First-principles data

| Crystal | Space group | System | Functional | Remark | Result |
|---|---|---|---|---|---|
| CsCl-type RhIn | No. 221 | magnesium incorporated on the indium sublattice, 1 in 16 | PET-OMAD-S (machine-learned potential) | - | ΔE_sub -0.64 eV |
| BeCdSe2 | No. 115 | neutral missing selenium atom, 32-atom cell, from the pure elements | r²SCAN | - | ΔEf 2.62 eV |
| NbVF6 | Fm-3m | neutral Nb vacancy, 32-atom cell, from the pure elements | GGA-PBEsol | not the ground state; doubtful | ΔEf 2.48 eV |
| PtPdTe3Se | P3m1 | sheet, 1 layer | r²SCAN+D3(BJ) | doubtful | electronic density of states near the Fermi level (within about 0.2 eV) 0.599 states/eV per atom |
| Cd7Se3Te4 | No. 160 | chlorine incorporated on the tellurium sublattice (site 2 of 4), 1 in 12 | DFT-LDA | - | calculated HOMO-LUMO energy gap ΔEHL 0.000 eV |
| trigonal K2GeF6 | - | neutral missing potassium atom, 27-atom cell | vdW-DF-cx | - | total spin moment per cell 1 μ_B; highest spin moment of any atom 0.065 μ_B |
| Ti4O5 | No. 87 | antimony incorporated on the titanium sublattice, 1 in 16 | r²SCAN+SOC | - | electronic density of states near the Fermi level (within about 0.4 eV) 0.423 states/eV per atom |
| Sc3NiGa2Al3 | No. 157 | copper incorporated on the gallium sublattice, 1 in 6 | r²SCAN | - | unit cell dimension a 6.616 Å; unit-cell edge length c 4.010 Å; mean dopant–neighbour distance over the 9 closest atoms 2.715 Å; relative change in volume per atom -0.646 % |
| Fe5AlSi4(101) slab | No. 123 | 10.8 Å film | GGA-PBEsol | - | surface energy 3.19 J/m² |
| Th2NSbO | No. 119 | - | HSE | - | me* 0.44 mₑ |
| CrMnSe4 | - | neutral missing manganese atom in a sheet, 36-atom cell | GAM | - | electronic density of states near the Fermi level (within about 0.4 eV) 0.484 states/eV per atom; spin polarization around the Fermi energy 53.84 %; total spin moment per cell 25.09 μ_B; highest spin moment of any atom 3.408 μ_B |
| MgGa2SnO6 | No. 164 | neutral magnesium-on-gallium antisite defect, 40-atom cell | r²SCAN | - | avg. 1NN radial relaxation around the defect (+ outward, − inward) 0.057 Å; maximum displacement of a host atom from its unrelaxed position 0.078 Å |
| ε-In2S3(11-20) slab | - | 13.1 Å film | optPBE-vdW | - | valence band maximum below the vacuum level 6.38 eV |
| W3VS7Te | No. 156 | neutral missing tungsten atom (site 3 of 3), 36-atom cell | vdW-DF-C09 | - | electronic density of states near the Fermi level (within about 0.4 eV) 0.269 states/eV per atom; spin polarization around the Fermi energy -10.47 %; total spin moment per cell 1.799 μ_B; highest spin moment of any atom 0.516 μ_B |
| SrPt4As6 | No. 15 | tin incorporated on the arsenic sublattice (site 2 of 3), 1 in 24 | GGA-PBEsol | - | ΔE_sub 1.00 eV |
| RuSn2 | No. 140 | - | BEEF-vdW | - | electronic density of states near the Fermi level (within about 0.4 eV) 0.661 states/eV per atom |
| Fe2Co3Ni4 | C2/m | (100) surface, 10.0 Å film | HISS | - | calculated band gap 0.00 eV |
| Pt4Pd3 | No. 71 | - | HSE | - | electronic density of states near the Fermi level (within about 0.4 eV) 1.232 states/eV per atom |
| D022 TaAl3 | No. 139 | rhenium incorporated on the tantalum sublattice, 1 in 9 | WC | doubtful: it includes the strain energy of another functional's geometry | ΔE_sub 0.81 eV |
| Sc2Au2Zn3 | C2/m | (100) surface, 8.8 Å film | PET-OMAD-S (machine-learned potential) | - | surface energy 1.33 J/m² |
| ordered CsSrAs0.5Sb0.5 | No. 99 | neutral cesium-on-strontium antisite defect, 24-atom cell | r²SCAN+rVV10 | - | total spin moment per cell 1 μ_B; highest spin moment of any atom 0.225 μ_B |
| Mn5Fe | No. 187 | - | RPA@PBEsol | doubtful: it includes the strain energy of another functional's geometry | E_form 0.15 eV per atom |
| RhCo2Ni(11-20) slab | No. 156 | 7.7 Å film | GGA-PBEsol | - | total magnetic moment per atom 1.20 μ_B/atom |
| SrZn2Ge2 | No. 129 | - | r²SCAN+SOC | - | volume per atom 20.2 Å3/atom |
| Ti3CrC4 | R-3m | - | MVS | - | electronic density of states near the Fermi level (within about 0.4 eV) 0.323 states/eV per atom; spin polarization around the Fermi energy 46.53 %; highest spin moment of any atom 1.869 μ_B |
| SrTiPd6 | No. 123 | - | r²SCAN | - | unit cell dimension a 4.063 Å; unit-cell edge length c 8.073 Å |
| ordered AlTe0.25S0.75 | No. 221 | - | r²SCAN | doubtful: the cell and its end members may not have kept one structure | mixing energy relative to AlTe and AlS in the Fm-3m structure 91.81 meV per atom |
| MnFe2F8(101) slab | No. 121 | 8.7 Å film | HSE | not the ground state | CBM depth below vacuum 6.42 eV |
| Sc3Se2S | Immm | (100) surface, 3.7 Å film | GGA-PBEsol | - | electronic density of states near the Fermi level (within about 0.2 eV) 0.720 states/eV per atom |
| Ti4WCo3 | P4/mmm | (110) surface, 10.7 Å film | r²SCAN | - | surface energy 2.23 J/m² |
| Co5Si | P4/mmm | (110) surface, 3.6 Å film | PET-OMat-S (machine-learned potential) | - | surface energy 2.11 J/m² |
| Si2As2O | Cmc21 | - | LAK | - | volume per atom 21.2 Å3/atom |